DFT results

1. rhombohedral C2 Ta3 (R-3m, #166): r2SCAN meta-GGA shear modulus 178 GPa, Young's modulus 444 GPa
2. NaIrO3 (Cmcm), (010) surface: r2SCAN meta-GGA surface energy 0.74 J/m2
3. monoclinic ordered CuSn0.125Ge0.875ON (Cm, #8): r2SCANh theoretical band gap 1.82 eV
4. MnFe4 (Fmmm), (010) surface: r2SCAN meta-GGA surface energy 2.06 J/m2
5. orthorhombic Ni1 Sb1 Zr1 (Pnma, #62): r2SCAN meta-GGA energy of the cheapest swap of two unlike atoms 2.77 eV
6. tetragonal ordered In0.75Al0.25P (I-42m, #121): r2SCAN meta-GGA formation energy -0.47 eV/atom
7. cubic Pb3 Se4 Sn1 (Pm-3m, #221): HSE06 hybrid DFT theoretical band gap 0.00 eV
8. Ta8Sn (R-3): r2SCAN meta-GGA shear modulus 57 GPa, Young's modulus 155 GPa
9. monoclinic B1 C3 Sc3 (C2/m, #12), (010) surface: r2SCAN meta-GGA surface energy 1.24 J/m2
10. aragonite calcium carbonate (Pnma, #62), (210) surface: r2SCAN+rVV10 ionization energy 5.89 eV
11. tetragonal Ge1 O1 Y1 (P4/nmm, #129): r2SCAN meta-GGA volume 18.5 Å³/atom
12. monoclinic Cs1 Ga1 S3 (P21/c, #14): r2SCAN meta-GGA electronic permittivity by r2SCAN 3.70
13. MgHg4Se5 (I-4m2): r2SCAN+rVV10 volume 28.4 Å³/atom
14. triclinic O32 Se7 Si1 Te8 (P1, #1): r2SCANh theoretical band gap with spin-orbit coupling 4.13 eV, density 4.63 g/cm³, energy above competing phases 58 meV/atom
15. orthorhombic Al1 Rh1 Ta1 (Pnma, #62): r2SCAN meta-GGA root-mean-square Fermi velocity 2.92 10⁵ m/s, plasma frequency along a 2.74 eV, plasma frequency along b 3.06 eV, plasma frequency along c 3.01 eV
16. wurtzite-derived Mg2SbN3: a search for surface states (r2SCAN) (remark: may differ on a face or cut of like energy) theoretical reach of empty surface states into the gap 0.02 eV, theoretical reach of filled surface states into the gap 0.00 eV, theoretical part of the gap that surface states fill 0.02 eV